Computed values

According to derived from a search for surface states (r2SCAN), CuPrSrSe3 (Pnma, no. 62) (remark: may differ on a face or cut of like energy; 4f levels left out) has a bulk bandgap retention at the surface with a semilocal functional of 36 %.

At the derived from a search for surface states (r2SCAN) level, sillenite Bi12PbO20 (remark: may differ on a face or cut of like energy) shows a bulk bandgap retention at the surface with a semilocal functional of 91 %.

At the derived from a search for surface states (r2SCAN) level, IrSbS (Pca21, no. 29) shows a bulk bandgap retention at the surface with a semilocal functional of 66 %.

According to derived from a search for surface states (r2SCAN), wurtzite GaP (P63mc) (remark: may differ on a face or cut of like energy) has a bulk bandgap retention at the surface with a semilocal functional of 92 %.

According to derived from a search for surface states (r2SCAN), BeHg3S4 (I-42m, no. 121) (remark: may differ on a face or cut of like energy) has a bulk bandgap retention at the surface with a semilocal functional of 100 %.

According to derived from a search for surface states (r2SCAN), GaBiO3 (Pcca, no. 54) has a bulk bandgap retention at the surface with a semilocal functional of 99 %.

According to derived from a search for surface states (r2SCAN), SrTeO3 (P21/c, no. 14) has a bulk bandgap retention at the surface with a semilocal functional of 99 %.

According to derived from a search for surface states (r2SCAN), Mg2PN3 (Cmc21) (remark: may differ on a face or cut of like energy) has a bulk bandgap retention at the surface with a semilocal functional of 63 %.

At the derived from a search for surface states (r2SCAN+rVV10) level, CdBa2Se3 (Pnma, no. 62) shows a bulk bandgap retention at the surface with a semilocal functional of 96 %.

According to derived from a search for surface states (r2SCAN), SnTiO4 (Cmmm, no. 65) (remark: the crystal distorts in a learned potential) has a bulk bandgap retention at the surface with a semilocal functional of 98 %.

At the derived from a search for surface states (r2SCAN+rVV10) level, BaS3 (P-421m) (remark: may differ on a face or cut of like energy) shows a bulk bandgap retention at the surface with a semilocal functional of 94 %.

At the derived from a search for surface states (r2SCAN) level, Sr3Ge2O7 (I4/mmm, no. 139) shows a bulk bandgap retention at the surface with a semilocal functional of 100 %.

According to derived from a search for surface states (r2SCAN), GaLuO3 (P63cm, no. 185) has a bulk bandgap retention at the surface with a semilocal functional of 95 %.